First-principles data

- Sc2Nb3Ge3 (space group Amm2), Sb(Ge) defect (site 2 of 4), site fraction 1/12: r2SCAN-L (remark: doubtful: it includes the strain energy of another functional's geometry) substitution energy 0.5 eV
- HfPdCuIn (space group F-43m), Au substituting for Pd, 1 in 8: rev-vdW-DF2 density of states within about 0.4 eV of the Fermi level 0.365 states/eV per atom
- Si11Ge (space group C2): DFT-r2SCAN volume 19 Å³ per atom
- Mg4IrCu2, slab cut parallel to the (0001) plane, thickness ≈ 14 Å, indices referred to the ordered cell: vdW-DF-cx density of states within about 0.2 eV of the Fermi level 0.560 states/eV per atom
- In5S8 (space group I-4m2): r2SCAN+D3(BJ)-ATM+SOC density of states within about 0.4 eV of the Fermi level 0.708 states/eV per atom
- U2SbN2(101) (space group I4/mmm), 3.6 Å thin film: DFT-PBEsol density of states within about 0.2 eV of the Fermi level 2.247 states/eV per atom, spin polarisation near the Fermi level 99.43 %, largest spin moment on one atom 1.175 μB
- MgP2 (space group Pna21): TASK mean electron effective mass 0.53 electron masses
- MgCdZnSe3 (space group P3m1), I(Se) defect (next to 1 Cd and 3 Mg), site fraction 1/12: DFT-r2SCAN lattice constant a 4.244 Å, lattice constant c 10.43 Å, mean distance from the doped site to its 4 nearest neighbours 2.977 Å, change in volume per atom 4.652 %
- Ca6O5F(010) (space group C2/m), 15.2 Å thin film: AM05 work function 1.6 eV
- BaLa4Mg (space group P4/mmm): DFT-r2SCAN volume 39 Å³ per atom
- cubic LiI(110), 10.5 Å thin film: DFT (LDA) ionization potential 6.0 eV [measured: LiI (Fm-3m): ionisation energy 7.3 eV (photoemission threshold)]
- MgAl2GeO6 (space group C2/c), In(Mg) defect, site fraction 1/4: TM calculated widest gap near the Fermi level 1.853 eV, calculated gap between filled and empty levels 0.000 eV
- Pd2Au2Ag3(100) (space group C2/m), 8.8 Å thin film: DFT-r2SCAN surface energy 1.4 J/m²
- SrCa3Zn2 (space group P4mm): optPBE-vdW density of states within about 0.2 eV of the Fermi level 0.820 states/eV per atom
- HT-TiPtGe (space group Pnma), (010) surface, 7.7 Å film: DFT-r2SCAN surface energy 2.0 J/m²
- TiTa6W5(001) (space group Immm), 13.6 Å thin film: DFT-HSE06 (remark: doubtful: it includes the strain energy of another functional's geometry) surface energy 3.1 J/m²
- VSnO2(11-20) (space group R-3m), 7.6 Å thin film: DFT-PBEsol (remark: doubtful: the cells may be in different spin or electronic states, so their differences needn't come from the stated change) density of states within about 0.2 eV of the Fermi level 0.432 states/eV per atom, spin polarisation near the Fermi level 19.80 %, largest spin moment on one atom 1.459 μB
- ScIn2Te4 (space group Imma): DFT-r2SCAN density of states within about 0.4 eV of the Fermi level 0.399 states/eV per atom
- ordered GaAs0.875Sb0.125 (space group Pm), neutral V(Ga) defect (site 2 of 8), 32-atom simulation cell: r2SCAN+D3(BJ) (remark: doubtful: the moment doesn't fit the electron count, so bands are partly filled on this k-mesh) net spin moment of the cell 0.778 μB, largest spin moment on one atom 0.115 μB
- Co3Ni2(10-11) (space group R-3m), 8.5 Å thin film: MEAM (force field) surface energy 2.0 J/m²
- CuPd6AuSn4 (space group P-3m1), (10-10) surface, 3.9 Å film: DFT-PBEsol surface energy 1.2 J/m²
- Rb4AuBr3 (space group Cmmm), neutral Rb(i) defect, 32-atom simulation cell: DFT-r2SCAN net spin moment of the cell 1 μB, largest spin moment on one atom 0.043 μB
- Zr5Sb3S (space group P63/mcm): r2SCAN+SOC density of states within about 0.4 eV of the Fermi level 0.525 states/eV per atom
- Ni5Zn2As (space group I4/mmm): DFT (LDA) (remark: doubtful: it includes the strain energy of another functional's geometry) formation energy -0.2 eV per atom